First-principles data

Ba₂Ag(BO₃)₂ (space group C2/m, No. 12) by HSE06 => theoretical direct gap Eg^dir 2.05 eV
TaOBrCl₂ (space group C2/m, No. 12) by HSE06 => theoretical direct gap Eg^dir 3.83 eV, theoretical Eg^SOC 3.66 eV, theoretical direct band gap with SOC 3.73 eV
SrZnMn(PO4)2 (space group P-1) by HSE06 => theoretical direct gap Eg^dir 4.95 eV
CaMn2(P2O7)2 (space group P1) by HSE06 => theoretical direct gap Eg^dir 3.05 eV
Ba₁₃Sn₈Si₆As₂₂ (space group I4̄2m, No. 121) by HSE06 => theoretical direct gap Eg^dir 1.27 eV, theoretical Eg^SOC 1.15 eV, theoretical direct band gap with SOC 1.23 eV
TiRuRhGa (space group F-43m) by HSE06 => theoretical direct gap Eg^dir 0.11 eV, theoretical Eg^SOC 0.10 eV, theoretical direct band gap with SOC 0.10 eV
BiAtCl₂ (space group C2/m, No. 12) by HSE06 => theoretical direct gap Eg^dir 3.00 eV, theoretical Eg^SOC 1.55 eV, theoretical direct band gap with SOC 1.70 eV
C₅H₅NOS (space group Pna2₁, No. 33) by HSE06 => theoretical direct gap Eg^dir 4.09 eV, theoretical Eg^SOC 3.96 eV
SrCuNpO₅ (space group P1̄, No. 2) by HSE06 => theoretical direct gap Eg^dir 2.86 eV
RaCuTe₂O₇ (space group Ama2, No. 40) by HSE06 => theoretical direct gap Eg^dir 3.73 eV, theoretical Eg^SOC 3.62 eV
RbCaInCl₄ (space group I4mm, No. 107) by HSE06 => theoretical direct gap Eg^dir 4.46 eV, theoretical Eg^SOC 4.42 eV
In₂HfF₁₁ (space group Ibam, No. 72) by HSE06 => theoretical direct gap Eg^dir 3.02 eV, theoretical Eg^SOC 3.00 eV
NaAgPbBr₄ (space group Imma, No. 74) by HSE06 => theoretical direct gap Eg^dir 3.84 eV, theoretical Eg^SOC 3.22 eV, theoretical direct band gap with SOC 3.39 eV
SrCa₂SnSe₄ (space group P2/m, No. 10) by HSE06 => theoretical direct gap Eg^dir 2.40 eV, theoretical Eg^SOC 2.27 eV, theoretical direct band gap with SOC 2.35 eV
InBO₂ (space group P4₁, No. 76) by HSE06 => theoretical direct gap Eg^dir 2.13 eV, theoretical Eg^SOC 2.01 eV
HgBHS (space group R3m) by r2SCAN+rVV10 => theoretical direct gap Eg^dir 0.57 eV, theoretical Eg^SOC 0.00 eV
MgMnSe₂ (space group P4/mmm, No. 123) by HSE06 => theoretical direct gap Eg^dir 2.81 eV
HgSeCl (space group P1̄, No. 2) by HSE06 => theoretical direct gap Eg^dir 1.59 eV, theoretical Eg^SOC 1.37 eV, theoretical direct band gap with SOC 1.60 eV
NaScGe₂Cl₈ (space group P1̄, No. 2) by HSE06 => theoretical direct gap Eg^dir 4.04 eV, theoretical Eg^SOC 3.99 eV
PtIBr₃ (space group Cc, No. 9) by r2SCAN+rVV10 => theoretical direct gap Eg^dir 0.89 eV, theoretical Eg^SOC 0.71 eV
Na2Ge3P3 (space group C2/m) by HSE06 => theoretical direct gap Eg^dir 2.06 eV, theoretical Eg^SOC 1.73 eV
Li3In(PO4)2 (space group C2/m) by HSE06 => theoretical direct gap Eg^dir 5.77 eV, theoretical Eg^SOC 5.59 eV
Tl₂AgCdBr₅ (space group Cmc2₁, No. 36) by r2SCAN+rVV10 => theoretical direct gap Eg^dir 2.60 eV, theoretical Eg^SOC 2.51 eV
NaPtIO₆ (space group P3̄1c, No. 163) by HSE06 => theoretical direct gap Eg^dir 3.94 eV, theoretical Eg^SOC 3.77 eV, theoretical direct band gap with SOC 3.82 eV